Simulation summary

Compound, Space group, Theory, Volume per atom [A^3/atom]
PtLi3, Pmmm, DFT-PBEsol, 14
Sr2CdPAs, P21/m, DFT-r2SCAN, 29
Ti4TaPd3, P4/mmm, r2SCAN-L, 16
CaMg3Au4, P4/mmm, DFT-PBEsol, 19